crystal  system  theory  remark  Mo 3d5/2 binding energy (referenced to the Fermi level, calibrated to one measured line) [eV]  Mo 3d5/2 core-level shift with respect to the substrate line [eV]  Mo 3d5/2 initial-state shift vs. the substrate line [eV]  core-hole screening contribution to the Mo 3d5/2 BE shift relative to the substrate signal [eV]
bare Mo(110) surface  surface Mo atom (bonded to 10 Mo, and to C and Zn of the adsorbate; 0.2 Å above the adsorbate-free surface's top heavy atom) beside intact adsorbed ZnEt2, adsorbed at an areal density of 0.89/nm²  r2SCAN ΔSCF on r2SCAN+rVV10 geometries  its lab check passed, but had no case like this; at best metastable, as a reacted form is lower  227.76  -0.14  -0.04  -0.10